Computed values

Compound  Symmetry  Functional  Remark  Energy of mixing from Ba2IrCu and Ba2IrAu in the R3m structure [meV/atom]
monoclinic Ba-Ir-Cu-Au compound Ba$_{4}$Ir$_{2}$CuAu  Pm  LDA  doubtful: it includes the strain energy of another functional's geometry  -0.690